Calculated properties

Hg2P4SiSn (I-4) by r2SCAN -> average on-site IFC (Hg) 73 N/m, average on-site IFC (Sn) 181 N/m, average on-site IFC (Si) 222 N/m, average on-site IFC (P) 171 N/m